Computed values

1. V2Co3Al [P4/mmm, #123]: DFT-HSE06 density of states within about 0.2 eV of the Fermi energy 0.263 states/eV per atom, electron spin polarization in an energy window around EF 37.85 %, GH 90.82 GPa, E_Hill 229.8 GPa, stiffness matrix element C11 282.0 GPa, stiffness matrix element C12 119.0 GPa
2. VPd2Au [P4/mmm], on the lattice of VPd2Cu: DFT (LDA) density of states within about 0.2 eV of the Fermi energy 0.794 states/eV per atom, avg. Fermi velocity vF 3.985 10⁵ m/s
3. bcc potassium, under biaxial strain of -2% in the (001) plane: DFT-r2SCAN density of states within about 0.2 eV of the Fermi energy 0.706 states/eV per atom, avg. Fermi velocity vF 8.879 10⁵ m/s, free-carrier plasma energy averaged over all directions 4.253 eV, Drude ħω_p (ab-plane component) 4.253 eV, Drude ħω_p (c-axis component) 4.255 eV, orientation-averaged ρλ product 22.81 10⁻¹⁶ Ω m²; vs expt.: unstrained K (Im-3m): plasma energy 3.94 eV (from optical plasma edge, core polarisation neglected), plasma energy 3.9 eV
4. alpha-tantalum hemicarbide [P-3m1, #164], +2.4% [11-20]/[1-100] shear strain: rSCAN density of states within about 0.2 eV of the Fermi energy 0.233 states/eV per atom